First-principles data

## bare W(110) as against amorphous SiO2 with 4.1 × 10¹⁴ OH/cm², initial uptake of HfI4 after the inhibitor bis(dimethylamino)dimethylsilane (100 Pa; a layer with a one-molecule gap in each cell wherever it stays), precursor pressure of 10 Pa
transition-state theory on rev-vdW-DF2//r2SCAN+rVV10 (no better than guessing on published processes) results
remark: this method missed its lab check on sticking probabilities; first steps on ideal surfaces, not a film's selectivity; one patch of a glass that a learned potential made; the reference surface relaxed to a lower form; the slab has a lower form; this approach missed its lab check on selectivity; uptake on SiO2 may be too high; uptake on W(110) may be too high
decadic logarithm of the uptake rate ratio r(W(110))/r(SiO2) at 150 °C: 4.4
decadic logarithm of the uptake rate ratio r(W(110))/r(SiO2) at 250 °C: 4.6